{"formula": "CuAu-I GaAlAs₂", "case": "silver incorporated on the aluminum sublattice, ordered phase of the alloy", "xc": "r²SCAN with HSE06 band edges", "remark": "less sure for a partly filled d or f shell", "(-/0) thermodynamic transition level above the valence band edge [eV]": 0.37, "(-/0) thermodynamic transition level below the conduction band edge [eV]": 1.48, "(2-/-) thermodynamic transition level above the valence band edge [eV]": 0.93, "(2-/-) thermodynamic transition level below the conduction band edge [eV]": 0.91}
{"formula": "an adatom of Bi on free-standing monolayer 1T-ZrSe2", "xc": "HSE06", "remark": "not checked against measurements", "neutral-state formation energy with the Bi chemical potential set to elemental solid Bi [eV]": 1.83}